1. Mg4InSe5 (I4/mmm): BLYP (remark: doubtful: it includes the strain energy of another functional's geometry) ΔH_f -1.16 eV/atom
2. AuTe₂Y (R-3m, no. 166): DFT-r2SCAN ΔH_f -0.83 eV/atom